Simulation summary

cubic Hg1 Li1 P1 in F-43m, #216, (111) in-plane biaxial strain of +3%, no out-of-plane cell relaxation by PBE+D3(BJ) -> lowest ω_opt(Γ) (< 0 if imaginary) 136.5 cm^-1
tetragonal Fe1 Mn2 Ni3 in P4mm, #99 by MACE-MPA-0 (machine-learned potential) -> GH 84.69 GPa, Young's modulus (Voigt–Reuss–Hill average) 209.8 GPa, second-order elastic constant C11 264.4 GPa, second-order elastic constant C12 15.14 GPa, second-order elastic constant C13 107.4 GPa, second-order elastic constant C33 224.1 GPa
monoclinic Pb2 S3 Se1 Sn2 in Pm, #6, sheared by +3% between the [010] and [100] axes by DFT-PBEsol -> E_strain 2.343 meV per atom, shear stress component 0.976 GPa
hexagonal Cu1 S3 Sr2 in P-6, #174, keeping the Ba2CuS3 lattice by DFT-PBE -> net magnetization 0.17 μ_B/atom